Mg2Sc6N in Fm-3m
functional: r2SCAN meta-GGA
calculated E_gap: 0.00 eV